* clean Ag(111) surface, surface Ag atom (bonded to H and 9 Ag; level with the adsorbate-free surface's top heavy atom; one of 4 alike) beside the adsorbed product of the step H2 → H* + H* (H2 dissociates at a bond to H), coverage 0.87 per nm²: RPBE ΔSCF on r2SCAN+rVV10 geometries (remark: the product may have lower forms) Ag 3d5/2 BE (vs. E_F, one-point calibration to experiment) 368.28 eV, Ag 3d5/2 core-level shift with respect to the substrate line -0.04 eV